According to HSE06 ΔSCF on r2SCAN+rVV10 geometries, a surface O atom (bonded to H and Hf, and to Hf of the adsorbate; level with the adsorbate-free surface's top heavy atom; one of 2 alike) beside intact adsorbed HfCl4 on amorphous HfO2 with 6.7 OH per nm² (coverage 0.84 per nm²) (remark: its lab check passed, but had no case like this; one small patch, and a learned potential made the glass) has a core-level O 1s binding energy (from the vacuum level of the adsorbate-free surface, calibrated to one measured line) of 536.60 eV and a core-level O 1s binding-energy shift (relative to the substrate's own line) of 2.25 eV. According to PBEsol ΔSCF on r2SCAN+rVV10 geometries, an O atom (in C2H2F3O2; bonded to C, and to 3 Ru of the surface) of reacted CF3COOH (turned into C2H2F3O2 (with H from the slab, on Ru)) on Ru(0001) with 1 ML of H in fcc sites (coverage 0.99 per nm²) (remark: its lab check passed, but had no case like this; other products may be lower) has a core-level O 1s binding energy (from the Fermi level, calibrated to one measured line) of 531.56 eV. At the HSE06 ΔSCF on r2SCAN+rVV10 geometries level, an O atom (in CHO2; bonded to C, and to Si of the surface) of reacted HCOOH (split into CHO2 (on Si) and H (on O)) on dried a-SiO2 with strained, exposed Si atoms and 1.4 free OH groups per nm² (coverage 0.69 per nm²) (remark: its lab check passed, but had no case like this; one small patch, and a learned potential made the glass; the surface is metastable, as it has a lower form; other products may be lower) shows a core-level O 1s binding energy (from the vacuum level of the adsorbate-free surface, calibrated to one measured line) of 539.68 eV and a core-level O 1s binding-energy shift (relative to the substrate's own line) of 1.52 eV. At the PBEsol ΔSCF on r2SCAN+rVV10 geometries level, a surface O atom (bonded to H and 2 Al, and to B of the adsorbate; donating 2 H bonds to O; 0.1 Å above the adsorbate-free surface's top heavy atom) beside intact adsorbed BH3 on hydroxylated alpha-phase Al2O3 (0001) with 15.3 × 10¹⁴ bridging OH groups per cm² (coverage 0.73 per nm²) (remark: its lab check passed, but had no case like this) shows a core-level O 1s binding energy (from the vacuum level of the adsorbate-free surface, calibrated to one measured line) of 536.91 eV and a core-level O 1s binding-energy shift (relative to the substrate's own line) of 2.57 eV.